Simulation summary

HfZr3Se8 in P1
functional: GGA-PBEsol
calculated direct band gap: 0.601 eV

langasite-type Ba3Ga3Si2NbO14, +5.4% shear, axes [1-100] and [0001]
functional: HSE06@PBE
calculated direct band gap: 5.633 eV